{"compound": "CdZn4Te5", "space_group": "I-4m2, no. 119", "system": "uniaxial strain ∥ [001]: +1%", "method": "LDA", "a-axis lattice constant [Å]": 4.283, "unit-cell edge length c [Å]": 30.85, "theoretical density [g/cm³]": 5.938, "mean nearest-neighbour (NN) spacing [Å]": 2.624, "shortest Te–neighbor distance in the first coordination shell [Å]": 2.606, "largest Te–ligand distance in the first coordination shell [Å]": 2.761}
{"compound": "AgBiCl4", "system": "ultrathin sheet, uniaxial ε = +4% along the shortest lattice translation", "method": "PBEsol", "a-axis lattice constant [Å]": 4.129, "unit-cell parameter b [Å]": 6.911, "mean nearest-neighbour (NN) spacing [Å]": 2.707, "distance between the outermost atomic planes [Å]": 3.097, "shortest Bi–neighbor distance in the first coordination shell [Å]": 2.676, "largest Bi–ligand distance in the first coordination shell [Å]": 2.762}
{"compound": "Si5C4Ge", "space_group": "R3m, no. 160", "method": "PBEsol", "a-axis lattice constant [Å]": 3.051, "unit-cell edge length c [Å]": 44.46, "theoretical density [g/cm³]": 3.630, "mean nearest-neighbour (NN) spacing [Å]": 1.937, "shortest C–neighbor distance in the first coordination shell [Å]": 1.867, "largest C–ligand distance in the first coordination shell [Å]": 1.912}
{"compound": "Pb3SnSTe3", "space_group": "P4/mmm", "method": "PBEsol", "a-axis lattice constant [Å]": 4.442, "unit-cell edge length c [Å]": 12.55, "theoretical density [g/cm³]": 7.743, "mean nearest-neighbour (NN) spacing [Å]": 3.054, "shortest Pb–neighbor distance in the first coordination shell [Å]": 2.949, "largest Pb–ligand distance in the first coordination shell [Å]": 3.329}
{"compound": "Ta2Al3C4", "space_group": "P6_3/mmc, no. 194", "system": "uniaxial strain ∥ [1-100]: +1%", "method": "r2SCAN", "a-axis lattice constant [Å]": 3.304, "unit-cell edge length c [Å]": 21.45, "theoretical density [g/cm³]": 8.091, "mean nearest-neighbour (NN) spacing [Å]": 2.054, "shortest Ta–neighbor distance in the first coordination shell [Å]": 2.207, "largest Ta–ligand distance in the first coordination shell [Å]": 2.467}
{"compound": "Ti2W5", "space_group": "Fmmm", "system": "+2% uniaxial strain along [100]", "method": "PBEsol", "a-axis lattice constant [Å]": 3.209, "unit-cell parameter b [Å]": 4.463, "unit-cell edge length c [Å]": 30.91, "theoretical density [g/cm³]": 15.23, "mean nearest-neighbour (NN) spacing [Å]": 2.723, "shortest W–neighbor distance in the first coordination shell [Å]": 2.712}
{"compound": "Mo3ReS8", "space_group": "Pmm2, no. 25", "system": "(010) biaxial strain, ε = -1%", "method": "PBE+D3(BJ)", "a-axis lattice constant [Å]": 3.102, "unit-cell parameter b [Å]": 12.12, "unit-cell edge length c [Å]": 5.397, "theoretical density [g/cm³]": 5.979, "mean nearest-neighbour (NN) spacing [Å]": 2.388, "shortest S–neighbor distance in the first coordination shell [Å]": 2.368}
{"compound": "α-GaPO4", "space_group": "P3121", "system": "-2.4% biaxial strain in the (0001) plane", "method": "PBE", "a-axis lattice constant [Å]": 4.890, "unit-cell edge length c [Å]": 11.39, "theoretical density [g/cm³]": 3.479, "mean nearest-neighbour (NN) spacing [Å]": 1.595, "shortest P–neighbor distance in the first coordination shell [Å]": 1.547, "largest P–ligand distance in the first coordination shell [Å]": 1.547, "lab value": "unstrained GaPO4 (P3121): a = 4.903, c = 11.051 Å (291 K, powder X-ray diffraction); unstrained GaPO4 (trigonal (quartz form), P3121): density = 3.54 g/cm³ (X-ray density)"}